First-principles data

Calculations on the reaction C2H4* → 2 CH2* on Al-terminated Ni2Al3(10-11) with r2SCAN+rVV10//rev-vdW-DF2 (remark: not checked against measurements) yield a ΔE_rxn (species adsorbed separately) of -0.25 eV.
Calculations on an O atom (bonded to 3 In and 1 Ga; 3.91 Å from the defect) at an O vacancy holding two H (charge 0; as two H on metals; the missing O was bonded to 2 In and 2 Ga; nearest metals Ga at 1.8 Å, In at 2.3 Å, Ga at 2.5 Å, In at 2.6 Å and Ga at 3.5 Å) in indium gallium oxide (amorphous, 3 In per 1 Ga) with LAK on r2SCAN geometries (remark: such values missed their lab check; a learned potential made the glass) yield a ¹⁷O quadrupolar coupling constant C_Q of 3.84 MHz.
Calculations on the reaction O(surface) + 2 HBr(g) → 2 Br(surface) + H2O(g) on initially bare tetragonal SrTiO3(001), SrO-ended, after replacing 0.8 O per nm² by 2 Br each (1.21 nm² cell) with rev-vdW-DF2//r2SCAN+rVV10 (remark: not checked against measurements) yield an avg. reaction energy, zero to current coverage of -3.60 eV.
With r²SCAN, we obtain for the Al_Hf–Ca_Hf center in monoclinic hafnium oxide (charge -3, atom: Ca with 7 O at 2.21 to 2.48 Å, part of the defect) a ground-state partial charge on calcium from Bader analysis of 1.57 e.
Calculations on the F_O–La_Al center in sapphire (alumina) (charge +1, atom: O with 3 Al at 1.84 to 1.92 Å and 1 La at 2.47 Å, 2.5 Å from the defect) with PBEsol ΔSCF on r2SCAN geometries (remark: such values missed their lab check) yield an O 1s core-electron binding energy shift (ΔCEBE) relative to the pristine lattice of -0.04 eV.
Calculations on the reaction NiCl2* → NiCl* + Cl* on Ni/Si-terminated NiSi(111) precovered with 7.8 Ni per nm² (1.16 nm² cell) with r2SCAN+rVV10//rev-vdW-DF2 (remark: the same calculation in rev-vdW-DF2 missed its lab check on clean surfaces' barriers; the barrier may be too high, as the path starts above the reactants' lowest state; the saddle has no imaginary mode on a rigid slab; the clean surface's value is doubtful) yield a ΔΔE_TS (covered − clean, each vs. gas phase) of -0.36 eV.
Calculations on an added O atom (bonded to 6 Ti at 2.13 to 2.25 Å; 1.2 Å into the electrode from the electrode's outer plane that the polarization points towards) at O on N's site (1.2 Å into the electrode from the electrode's outer plane that the polarization points towards) in a stack of TiN(111)/o-Hf0.5Zr0.5O2/TiN(111) capacitor with r2SCAN ΔSCF (remark: atoms' shifts narrowly missed their lab check; one small model of the interface; the stack's own moments are left out; the shift's zero is unsure by a few tenths of an eV; includes this model's interface dipole) yield a ΔBE O 1s vs. the mean reference line at 3 to 5.5 Å from the metal in pristine o-Hf0.5Zr0.5O2 of 0.24 eV.
With PBEsol ΔSCF on r2SCAN geometries, we obtain for the Al_Ti–v_O center in rutile (titanium dioxide) (charge +1, atom: Al with 5 O at 1.77 to 1.88 Å, part of the defect) (remark: such values missed their lab check, which had only other elements) an Al 2p XPS chemical shift vs. Al on the Ti site (q = -1) of -0.12 eV.